{"compound": "Sn2GeSi5", "space_group": "P3m1", "method": "SevenNet-l3i5 (machine-learned potential)", "volume per atom [Å^3/atom]": 24.5}
{"compound": "Zn3SSe2", "space_group": "#119", "method": "DFT-PBEsol", "direction-averaged hole mass m_h (harmonic mean) [m_e]": 0.273}
{"compound": "VB", "space_group": "Fm-3m", "method": "DFT-PBE", "density of states N(E) averaged over approximately E_F ± 0.2 eV [states/eV per atom]": 0.271, "mean Fermi velocity ⟨v_F⟩ [10⁵ m/s]": 4.238, "G_Hill [GPa]": 142.8, "VRH-averaged elastic modulus E [GPa]": 355.8, "stiffness matrix element C11 [GPa]": 547.2, "stiffness matrix element C12 [GPa]": 75.74}
{"compound": "LiCdPO4", "space_group": "#82", "system": "+1.6% biaxial strain in the (110) plane, other dimensions held", "method": "HSE06@PBE", "calculated E_g^dir [eV]": 5.303}
{"compound": "LaCuTi2O6", "space_group": "#123", "method": "DFT-PBE", "formation enthalpy [eV per atom]": -2.63}
{"compound": "YMnSi", "space_group": "P4/nmm", "method": "RPBE", "magnetic moment [μB/atom]": 0.62}
{"compound": "Cs2LiInI6", "space_group": "P4/mmm", "system": "on the lattice of Cs2LiGaI6", "method": "DFT-PBEsol", "avg. NN distance r_NN [Å]": 3.053, "mean In-site bond distance (CN = 6) [Å]": 2.854}
{"compound": "ordered Hf0.25Zr0.75S2", "space_group": "#38", "method": "DFT-PBE", "direction-averaged hole mass m_h (harmonic mean) [m_e]": 0.389}